## GeNbF6 [Fm-3m]
SOGGA results
formation energy: -2.5 eV per atom

## silver aluminum diselenide [Pna2_1]
TM results
remark: doubtful: it includes the strain energy of another functional's geometry
formation energy: -0.5 eV per atom

## Pb2Mg2SbPAs2 [P1]
DFT-r2SCAN results
formation energy: -0.2 eV per atom

## diniobium nitride [I4_1/amd]
DFT-PBEsol results
formation energy: -1.0 eV per atom
experiment: Nb2N (phase not stated): formation enthalpy -59.9 kcal/mol (298 K)

## HgMoF6 [P63/mmc]
WC results
remark: doubtful: it includes the strain energy of another functional's geometry
formation energy: -2.1 eV per atom

## Mg3S2Se [Cc]
DFT (LDA) results
formation energy: -1.4 eV per atom

## VCaAsO6 [P312]
DFT-HSE06 results
formation energy: -2.2 eV per atom

## Ga2Ti3Zr3 [P-6m2]
DFT-PBEsol results
formation energy: -0.3 eV per atom

## In4GeBi2Te [I-42m]
DFT-HSE06 results
formation energy: -0.1 eV per atom

## Sn8Si7C [R3m]
WC results
remark: doubtful: it includes the strain energy of another functional's geometry
formation energy: 0.3 eV per atom

## Ni3V [P6_3/mmc]
DFT-PBEsol results
formation energy: -0.2 eV per atom

## Ni2PdSn2 [P3m1]
DFT-PBEsol results
formation energy: -0.4 eV per atom

## AuCaAs [P-6m2]
mBEEF results
formation energy: -1.0 eV per atom

## TaMg3Se4 [Cmmm]
DFT-r2SCAN results
formation energy: -0.9 eV per atom

## TaYMgCaO6 [F-43m]
DFT-HSE06 results
formation energy: -3.0 eV per atom

## TaV2Ge6 [C222]
DFT-HSE06 results
formation energy: -0.2 eV per atom